Computed values

Within PET-OMat-S (machine-learned potential), P substituting for Si (site 2 of 4) in Ge3Si2 (space group Imm2) (1 in 20) is found to have a substitution energy of 0.1 eV.

Within HSE, PtPd3As (space group #12) is found to have a density of states within about 0.4 eV of the Fermi level of 0.322 states/eV per atom.

Within HSE12s, ScPt5Pd2 (space group #12) is found to have a density of states within about 0.4 eV of the Fermi level of 0.673 states/eV per atom.

The (110) face of cesium hexachloroselenate (space group #225) (3.6 Å film) was studied in MS0 (remark: doubtful: it includes the strain energy of another functional's geometry), where its surface energy equals 0.1 J/m2.

SrPtNiGa2 (space group Cmme) was studied in r2SCAN+SOC, where its density of states within about 0.4 eV of the Fermi level equals 0.511 states/eV per atom.

Within MS0, InAl2Se3 (space group #12) (remark: doubtful) is found to have an electron effective mass of 0.36 m_e.

Within GGA-PBEsol, the (110) face of RhNi3Al4 (space group #123) (4.1 Å film) (remark: doubtful) is found to have a density of states within about 0.2 eV of the Fermi level of 0.709 states/eV per atom.

Within r²SCAN, a bromine-for-phosphorus substitution in zinc-blende aluminum phosphide (12.5% Br) is found to have a lattice constant a of 5.551 Å, a mean distance from the doped site to its 4 nearest neighbours of 2.979 Å and a change in volume per atom of 3.987 %.

Within SevenNet-l3i5 (machine-learned potential), PbTaNbV2O11 (space group #160) is found to have a volume of 16 Å³/atom.

The (101) surface of MoCo8 (space group I4/mmm) (12.7 Å film) was studied in r²SCAN (remark: doubtful), where its work function equals 4.5 eV.

Within HSE, Zn substituting for Al (next to 4 Al, 2 Ir and 6 Pt) in IrPt2Al3 (space group Fmmm) (1 in 12) is found to have a substitution energy of 0.8 eV.

BaPdGa (space group #194) was studied in r²SCAN, where its lattice constant a equals 4.399 Å and its lattice constant c equals 9.774 Å.

Within HSE, the (11-20) face of Sc3HfPd4 (space group #166) (11.6 Å film) is found to have a work function of 3.6 eV.

The (100) face of SrMgHfPt2 (space group #119) (6.5 Å film) was studied in TM, where its work function equals 3.5 eV.

A neutral I vacancy in Eu2PI (space group R-3m) (28-atom cell, from the pure elements) was studied in MACE-MPA-0 (machine-learned potential), where its formation energy equals 3.4 eV.

The (100) face of CdZn4O5 (space group #82) (14.7 Å film) was studied in r2SCAN+D4, where its ionization potential equals 6.0 eV.

Ag4Cu3 (space group C2/m) was studied in HSE (remark: doubtful: it includes the strain energy of another functional's geometry), where its formation energy equals 0.1 eV/atom.

Within r²SCAN, the (0001) face of In2Sn7 (space group #162) (8.6 Å film) is found to have a density of states within about 0.2 eV of the Fermi level of 0.425 states/eV per atom.

Within AM05, Al4Zr2C5 (space group #166) is found to have a density of states within about 0.4 eV of the Fermi level of 0.175 states/eV per atom.

Within r2SCAN-L, Ba2CaB2Se2S4 (space group P-1) (remark: doubtful: it includes the strain energy of another functional's geometry) is found to have an energy of mixing from Ba2CaB2S6 and Ba2CaB2Se6 in the C2/m structure of 5.044 meV/atom.

Within DFT-LDA, YRuGa5 (space group #123) is found to have a density of states within about 0.4 eV of the Fermi level of 0.339 states/eV per atom.

The (110) face of B2CS (space group #122) (5.8 Å film) was studied in r²SCAN, where its ionization potential equals 5.4 eV.

Au substituting for Cu (site 2 of 2) in Cu3In (space group I4/mmm) (1 in 24) was studied in r²SCAN, where its lattice constant a equals 3.850 Å, its lattice constant c equals 7.574 Å, its mean distance from the doped site to its 12 nearest neighbours equals 2.765 Å and its change in volume per atom equals 1.557 %.

A neutral In-on-Ag antisite (site 3 of 3) in Au5Ag3In6Sn2 (space group Pmm2) (32-atom cell, from the pure elements) was studied in GGA-PBEsol (remark: doubtful), where its formation energy equals 0.3 eV.

A magnesium-for-scandium substitution in Sc4Rh7Ge6 (space group #229) (1 in 8) was studied in PET-OMat-S (machine-learned potential), where its substitution energy equals 1.4 eV.

Within HISS, the (001) face of ThCrS3 (space group #62) (5.8 Å film) (remark: not the ground state) is found to have a magnetic moment of 0.8 μB/atom.

Nb4W3C3N4 (space group #156) was studied in r2SCAN+rVV10, where its formation energy equals -0.8 eV/atom.

Within r2SCAN+SOC, the (11-20) face of In2CuAu3Sn3 (space group #156) (9.2 Å film) (remark: doubtful) is found to have a density of states within about 0.2 eV of the Fermi level of 0.311 states/eV per atom.

The (11-20) surface of ScSnO2 (space group R-3m) (8.0 Å film) was studied in r²SCAN, where its density of states within about 0.2 eV of the Fermi level equals 0.060 states/eV per atom.

Ba2CaCr2O6 (space group I4/mmm) was studied in r²SCAN, where its lattice constant a equals 3.919 Å and its lattice constant c equals 20.15 Å.

elpasolite Cs2NaUCl6 was studied in PET-OMat-S+D3(BJ) (machine-learned potential), where its volume equals 32 Å³/atom.

The (001) surface of HgSn3SbAs (space group P21/m) (8.9 Å film) was studied in PET-OMat-S (machine-learned potential), where its surface energy equals 0.2 J/m2.